Simulation summary

- Hf2WSe3Te3 in P3m1: LDA volume per atom 24.1 Å^3/atom